Within PBEsol, the In impurity on the (100) surface of copper in Fm-3m (unreconstructed, with the step along [011], on the vicinal (9 -1 1) surface with terraces 11.4 Å wide, one In per 7.6 Å of step, with In attached to the step as an adatom) is found to have a vertical distance above the unrelaxed step edge of 0.23 Å, a Δx from the unrelaxed step edge (+x towards the lower terrace) of 2.55 Å and a shortest indium-copper distance of 2.65 Å.